Computed values

Compound; Case; Method; Remark; Band position (harmonic approximation) [cm^-1]; Harmonic wavenumber ν̃ of the deuterated analogue (D instead of H) [cm^-1]
bare Si(100), with buckled dimers (p(2×2)); band of the Si-Cl stretch of Cl bonded to Si (one mode per cell) at the reacting site after the step SiMe3Cl → SiMe3* + Cl*, 1.2 nm² cell; r2SCAN+rVV10; the product may have lower forms; 512; 511